Ti2Cu3Al (P63/mmc)
functional: MACE-MPA-0 (machine-learned potential)
lowest optical phonon at the zone centre (negative if imaginary): 64.77 cm⁻¹

Ti$_2$TaMo$_3$ (P4mm)
functional: BEEF-vdW
density of states within about 0.2 eV of the Fermi level: 1.158 states/eV per atom